FeCo2PdN (P4/mmm) by DFT-r2SCAN → total magnetic moment per atom 1.33 μ_B/atom
SnNiLa4 (P21/m) by DFT-r2SCAN → total magnetic moment per atom 0.00 μ_B/atom
MnLiHP2O7 (P-1) by r²SCAN+U → total magnetic moment per atom 0.00 μ_B/atom
Mo2Ti6Zr (P-3m1) by DFT-r2SCAN → total magnetic moment per atom 0.19 μ_B/atom
Ag3La7 (P63mc) by DFT-r2SCAN → total magnetic moment per atom 0.00 μ_B/atom
Zn2Ir3Sr (P6/mmm) by DFT-r2SCAN → total magnetic moment per atom 0.14 μ_B/atom
Zn4CoHf5 (P4/mmm) by DFT-r2SCAN → total magnetic moment per atom 0.14 μ_B/atom
NiCr3V4 (Pmmm) by DFT-r2SCAN → total magnetic moment per atom 0.05 μ_B/atom
RhCrAs2 (Pmc21) by DFT-r2SCAN → total magnetic moment per atom 0.61 μ_B/atom
Ti3Cu2In2 (Cmmm) by DFT-r2SCAN → total magnetic moment per atom 0.00 μ_B/atom
BiSnTi4 (C2/m) by DFT-r2SCAN → total magnetic moment per atom 0.22 μ_B/atom
TcMg2N3 (P-1) by DFT-r2SCAN → total magnetic moment per atom 0.00 μ_B/atom
InGdBr6 (C2) by r²SCAN+rVV10 → total magnetic moment per atom 0.88 μ_B/atom
RuMn3La4Si4 (P-4m2) by DFT-r2SCAN → total magnetic moment per atom 0.16 μ_B/atom
VTl3K3Br8 (R-3m) by r²SCAN+U+rVV10 → total magnetic moment per atom 0.20 μ_B/atom
Pt2PdRh (P4/mmm) by DFT-r2SCAN → total magnetic moment per atom 0.54 μ_B/atom
UTlH2F8 (P-1) by r²SCAN+rVV10 → total magnetic moment per atom 0.08 μ_B/atom
Ni13Ga2 (P-1) by DFT-r2SCAN → total magnetic moment per atom 0.46 μ_B/atom
TiAgF6 (C2/m) by r²SCAN+rVV10 → total magnetic moment per atom 0.00 μ_B/atom
UHSe2 (R3m) by r²SCAN+rVV10 → total magnetic moment per atom 0.00 μ_B/atom
VMoPd3 (C2/m) by DFT-r2SCAN → total magnetic moment per atom 0.00 μ_B/atom
Ba3As (R-3m) by r²SCAN+rVV10 → total magnetic moment per atom 0.00 μ_B/atom
CuPt2Co (Cmmm) by DFT-r2SCAN → total magnetic moment per atom 0.00 μ_B/atom
AlCo4Sc5 (P4/mmm) by DFT-r2SCAN → total magnetic moment per atom 0.00 μ_B/atom